Compound; Case; Theory; Remark; Shortest intracluster Mo–Mo distance [Å]; Shortest distance to a surface H atom [Å]; net atomic charge summed over the cluster, Bader method [e]; net Hirshfeld spin moment of the cluster [Bohr magnetons]; Cluster–support adhesion energy, E_adh (gas-phase cluster fixed in the adsorbed geometry as reference, positive for binding) [eV]
3-atom Mo cluster on H-passivated Si(111) with one H per surface Si atom; minimum-energy geometry found, adsorbate–surface reaction allowed; r2SCAN+rVV10; it reacts with the surface, and a lower structure may well be missing; 2.27; 1.86; 2.00; 0.2; 6.79
4-atom molybdenum cluster adsorbed on the α-cristobalite SiO₂(101) surface bearing 2.4 trimethylsiloxy and 2.4 OH groups per nm²; most stable isomer lying flat on the surface; r2SCAN+rVV10; "may include a change of the surface itself; an atom lies within the surface; the flat form may be barely stable, or a saddle; the flat form isn't level"; 2.24; 1.98; 1.00; 0.0; 1.66